Computed values

r²SCAN run on Sn at the Σ11 (113)[1-10] symmetric tilt grain boundary in fcc Rh, substituting for Rh, 8.35 solute atoms per nm² finished: nearest-neighbor Sn-Sn distance (shortest) = 2.69 Å, minimum Sn-Rh distance = 2.77 Å, Bader charge of the Sn solute = 0.66 e, solute-induced expansion normal to the boundary (relative to the clean boundary) = 0.27 Å